ωB97M-V//r2SCAN+rVV10 run on amorphous HfO2 with 6.7 OH/nm², HfCl4 adsorbed on a full inhibitor layer of benzoic acid (bound by PhCOOH + OH* → C7H5O2* + H2O; 5.0 per nm²), less one molecule per cell,, 1.19 nm² supercell (remark: not checked against measurements; one patch of a glass that a learned potential made) finished: molecular adsorption energy, E(surface + molecule) − E(surface) − E(molecule) = -0.65 eV